Simulation summary

When Y4Ni2InSn4 (C2/m) is calculated with r²SCAN, the CIE 1976 lightness is 76, the CIELAB red-green coordinate a* is 0.00, the CIE b* is 2 and the CIELAB chroma C* is 2. When La3Sc7Pt4 (C2/m) is calculated with r²SCAN, the CIE 1976 lightness is 79, the CIELAB red-green coordinate a* is -1, the CIE b* is 7 and the CIELAB chroma C* is 7. When Mg3Au4Ga4 (Immm) is calculated with r²SCAN, the CIE 1976 lightness is 85, the CIELAB red-green coordinate a* is 2, the CIE b* is 2 and the CIELAB chroma C* is 3. We ran r²SCAN on Sr3Ag3In8 (Immm) and found that its CIE 1976 lightness is 83, its CIELAB red-green coordinate a* is 1, its CIE b* is -1 and its CIELAB chroma C* is 2. When Sc2ZnIn (P4/mmm) is calculated with r²SCAN, the CIE 1976 lightness is 78, the CIELAB red-green coordinate a* is 2, the CIE b* is 4 and the CIELAB chroma C* is 4. When YPtAl (Pnma) is calculated with r²SCAN, the CIE 1976 lightness is 76, the CIELAB red-green coordinate a* is 3, the CIE b* is 1 and the CIELAB chroma C* is 3. We ran r²SCAN on La2Co2Cl (P-6m2) and found that its CIE 1976 lightness is 74, its CIELAB red-green coordinate a* is -3, its CIE b* is 4 and its CIELAB chroma C* is 5. When BaSr3Al8 (P3m1) is calculated with r²SCAN, the CIE 1976 lightness is 79, the CIELAB red-green coordinate a* is 1, the CIE b* is -1 and the CIELAB chroma C* is 1. We ran r²SCAN on VMnIrGa (I-4m2) and found that its CIE 1976 lightness is 79, its CIELAB red-green coordinate a* is -3, its CIE b* is -1 and its CIELAB chroma C* is 3. We ran r²SCAN on La2RhPt3Sb4 (P-4m2) and found that its CIE 1976 lightness is 76, its CIELAB red-green coordinate a* is -3, its CIE b* is 5 and its CIELAB chroma C* is 6. We ran r2SCAN+rVV10 on LiBaTe2 (P4/nmm) and found that its CIE 1976 lightness is 48, its CIELAB red-green coordinate a* is 33, its CIE b* is 6 and its CIELAB chroma C* is 33. When La4PtIn12 (Im-3m) is calculated with r²SCAN, the CIE 1976 lightness is 86, the CIELAB red-green coordinate a* is 0.00, the CIE b* is 4 and the CIELAB chroma C* is 4. We ran r²SCAN on MgRh2Si2 (I4/mmm) and found that its CIE 1976 lightness is 80, its CIELAB red-green coordinate a* is -2, its CIE b* is 5 and its CIELAB chroma C* is 6. We ran r²SCAN on MgHfZnGa (Pmmm) and found that its CIE 1976 lightness is 77, its CIELAB red-green coordinate a* is 0.00, its CIE b* is 0.00 and its CIELAB chroma C* is 0.00. We ran r²SCAN on La5ScIn6 (Immm) and found that its CIE 1976 lightness is 82, its CIELAB red-green coordinate a* is -3, its CIE b* is 3 and its CIELAB chroma C* is 4. When MgHfZr2N (P4/mmm) is calculated with r²SCAN, the CIE 1976 lightness is 75, the CIELAB red-green coordinate a* is 0.00, the CIE b* is -2 and the CIELAB chroma C* is 2. When Pd4Cu3Bi (P4/mmm) is calculated with r²SCAN, the CIE 1976 lightness is 82, the CIELAB red-green coordinate a* is 0.00, the CIE b* is 4 and the CIELAB chroma C* is 4. We ran r²SCAN on Sr3Cu4Al4 (I-43m) and found that its CIE 1976 lightness is 81, its CIELAB red-green coordinate a* is -2, its CIE b* is 5 and its CIELAB chroma C* is 6. We ran r²SCAN on YScNiZn (F-43m) and found that its CIE 1976 lightness is 70, its CIELAB red-green coordinate a* is -1, its CIE b* is -5 and its CIELAB chroma C* is 5. When Ti4C2PS (P-6m2) is calculated with r²SCAN, the CIE 1976 lightness is 74, the CIELAB red-green coordinate a* is 2, the CIE b* is 3 and the CIELAB chroma C* is 4. We ran r²SCAN on Hf2TaFe (P4/mmm) and found that its CIE 1976 lightness is 79, its CIELAB red-green coordinate a* is 2, its CIE b* is 6 and its CIELAB chroma C* is 7. When ZrInBi (P4/nmm) is calculated with r2SCAN+rVV10, the CIE 1976 lightness is 83, the CIELAB red-green coordinate a* is -1, the CIE b* is 1 and the CIELAB chroma C* is 2. We ran r²SCAN on Sr2Ru2Si2C (C2/m) and found that its CIE 1976 lightness is 71, its CIELAB red-green coordinate a* is 0.00, its CIE b* is 1 and its CIELAB chroma C* is 1. We ran r2SCAN+rVV10 on La5Sb4Te (Immm) and found that its CIE 1976 lightness is 67, its CIELAB red-green coordinate a* is -1, its CIE b* is 0.00 and its CIELAB chroma C* is 1. When Y2Ni (Pnma) is calculated with r²SCAN, the CIE 1976 lightness is 76, the CIELAB red-green coordinate a* is -2, the CIE b* is 6 and the CIELAB chroma C* is 6. When Ba3Ag2Zn2 (Immm) is calculated with r²SCAN, the CIE 1976 lightness is 84, the CIELAB red-green coordinate a* is -4, the CIE b* is 7 and the CIELAB chroma C* is 8. When AgTaS3 (Cmcm) is calculated with r²SCAN, the CIE 1976 lightness is 66, the CIELAB red-green coordinate a* is 0.00, the CIE b* is -2 and the CIELAB chroma C* is 2. When BaSr2Pt9 (R-3m) is calculated with r²SCAN, the CIE 1976 lightness is 82, the CIELAB red-green coordinate a* is -2, the CIE b* is 5 and the CIELAB chroma C* is 6. When La8P3S5 (R-3m) is calculated with r2SCAN+rVV10, the CIE 1976 lightness is 45, the CIELAB red-green coordinate a* is -10, the CIE b* is -21 and the CIELAB chroma C* is 23. When Y6Rh2AuTe3 (C2/m) is calculated with r2SCAN+rVV10, the CIE 1976 lightness is 63, the CIELAB red-green coordinate a* is -4, the CIE b* is -6 and the CIELAB chroma C* is 7. We ran r²SCAN on Cu7Ag (Pmmm) and found that its CIE 1976 lightness is 85, its CIELAB red-green coordinate a* is 1, its CIE b* is 9 and its CIELAB chroma C* is 9. When SrCa3Pd2 (C2/m) is calculated with r2SCAN+rVV10, the CIE 1976 lightness is 81, the CIELAB red-green coordinate a* is -1, the CIE b* is 19 and the CIELAB chroma C* is 19.